[r²SCAN] gallium(III) arsenide (GaAs) (space group F-43m), ordered Zn-for-Ga substitution (1 per 8 Ga sites), neutral Ga7ZnAs8 cell of symmetry F-43m, in shear on (111) along [11-2], other stresses relaxed: d(Zn–As) of the most stretched bond at shear strain γ = 17.5% = 2.458 Å, d(Zn–As) of the most stretched bond at shear strain γ = 21% = 2.470 Å, d(Zn–As) of the most stretched bond at shear strain γ = 24.5% = 2.484 Å, d(Zn–As) of the most stretched bond at shear strain γ = 28% = 2.500 Å, d(Zn–As) of the most stretched bond at shear strain γ = 31.5% = 2.520 Å, d(Zn–As) of the most stretched bond at shear strain γ = 35% = 2.543 Å